Computed values

Calculations on CuTa (space group Pm-3m, cubic) (P4/mmm symmetry prior to optimization) with r²SCAN yield an E − E(CuPt-type) of -113.4 meV atom⁻¹.
With PET-OMat-S (machine-learned potential), we obtain for L10 NiFe (space group P4/mmm, tetragonal) an E − E(CuPt-type) of -56.36 meV atom⁻¹.
Calculations on CuNi (space group P-6m2, hexagonal) with vdW-DF-C09 (remark: doubtful: it includes the strain energy of another functional's geometry) yield an E − E(CuPt-type) of 14.44 meV atom⁻¹.
With WC, we obtain for AgAu (space group P-6m2, hexagonal) (remark: doubtful: it includes the strain energy of another functional's geometry) an E − E(CuPt-type) of 4.10 meV atom⁻¹.